r2SCAN gives LaYNiO4 (space group Cmc21) a net magnetization of 0.0 μ_B/atom.